Q: What does r²SCAN+rVV10 give for the reaction O-H* + TiCl4 → O-TiCl3* + HCl (first ligand exchange) on AlN (10-10) facet with one Al–OH bond per top Al and one N–H bond per top N (0.93 nm² supercell)?
A: The pre-reaction HOMO level of the slab relative to E_vac is -6.95 eV and the energy of the slab's lowest unoccupied state relative to the vacuum level before reaction is -1.85 eV.

Q: What does r²SCAN+rVV10 give for the etch step (*Ge)2(*GeI)GeI + HI(g) → (*Ge)(*GeI)GeI2 + *GeH (HI breaking the Ge-Ge back bond) on Ge(100)-(2×1):I with one I per dimer atom (1.28 nm² surface cell) (remark: its k-points omit Γ, so the gap may be too wide)?
A: The E_HOMO (slab, before reaction, vs. vacuum) is -5.54 eV and the slab LUMO energy vs. vacuum before the reaction step is -4.41 eV.

Q: What does r²SCAN+rVV10 give for the reaction O-H* + O-Mg(EtCp)* → (O)2Mg* + EtCpH (later ligand exchange; following O-H* + Mg(EtCp)2 → O-Mg(EtCp)* + EtCpH; the grafted Mg is bonded to one O and one OH of the surface) on OH-covered a-SiO2 with 4.1 OH sites per nm² (1.45 nm² supercell) (remark: one patch of a glass that a learned potential made)?
A: The vacuum-aligned highest occupied eigenvalue of the slab in the final state without any gas-phase product is -7.53 eV, the lowest unoccupied energy level of the product slab with respect to vacuum, without any gaseous by-product is -2.81 eV and the Δμ_z per cell (z outward, surface after the step minus surface before, any gaseous product removed) is 0.40 e Å.

Q: What does r²SCAN+rVV10 give for the reaction N-H* + Si(NCO)4 → N-Si(NCO)3* + HNCO (first ligand exchange) on (0001) surface of β-Si3N4 covered with NH2 (6.0 nm⁻²) and NH (6.0 nm⁻²) (1.50 nm² supercell)?
A: The pre-reaction HOMO level of the slab relative to E_vac is -4.24 eV, the energy of the slab's lowest unoccupied state relative to the vacuum level before reaction is -0.54 eV, the vacuum-aligned highest occupied eigenvalue of the slab in the final state without any gas-phase product is -4.93 eV and the lowest unoccupied energy level of the product slab with respect to vacuum, without any gaseous by-product is -1.01 eV.

Q: What does r²SCAN+rVV10 give for the etch step (*NH)(*O)Si(OH)2 + H2O(g) → (*NH)Si(OH)3 + *OH (H2O breaking the Si-O back bond, with a neighbouring group of the surface as the proton's relay; once the site has reacted with 1 H2O) on a-Si2N2O slab carrying 1.7 NH2, 3.4 OH and 3.4 NH per nm² of surface (at the Si atom initially coordinated to three O at 1.62, 1.63 and 1.66 Å and one N at 1.71 Å, breaking the 1.66 Å bond, 1.18 nm² supercell) (remark: one patch of a glass that a learned potential made; one site of one small amorphous model; the surface is metastable, as it has a lower form)?
A: The E_HOMO (slab, before reaction, vs. vacuum) is -5.32 eV and the slab LUMO energy vs. vacuum before the reaction step is -0.92 eV.

Task: estimate the r²SCAN+rVV10 result for the etch step (*Ge)2(*GeH)Si(OH) + H2O(g) + H2O(g) → (*Ge)2Si(OH)2 + *GeH2 + H2O(g) (H2O breaking the Si-Ge dimer bond, with a second H2O as the proton's relay) on (100) surface of Si0.5Ge0.5 whose dimers each carry OH on silicon and H on germanium, on alternate sides of the row (reacting Si: initial d(Si-O) = 1.66 Å, d(Si-Ge) = 2.39, 2.39, 2.46 Å, 2.46 Å bond broken, 1.22 nm² supercell) (remark: its k-points omit Γ, so the gap may be too wide; one random arrangement of the alloy).
Answer: E_HOMO (slab, before reaction, vs. vacuum) -4.72 eV, slab LUMO energy vs. vacuum before the reaction step -3.23 eV and vacuum-aligned highest occupied level of the product slab, free of gaseous products -4.91 eV

Q: What does r²SCAN+rVV10 give for the reaction O-Mg(C5H5)* + H2O → O-Mg(OH)* + CpH (co-reactant's ligand exchange; following O-H* + MgCp2 → O-Mg(C5H5)* + CpH; the grafted Mg is bonded to two O and one OH of the surface) on hydroxylated monoclinic HfO2(-111), with 2.3 terminal OH and 2.3 bridging OH per nm² (1.31 nm² cell)?
A: The pre-reaction HOMO level of the slab relative to E_vac is -5.82 eV, the energy of the slab's lowest unoccupied state relative to the vacuum level before reaction is -2.11 eV, the vacuum-aligned highest occupied eigenvalue of the slab in the final state without any gas-phase product is -6.58 eV and the lowest unoccupied energy level of the product slab with respect to vacuum, without any gaseous by-product is -1.83 eV.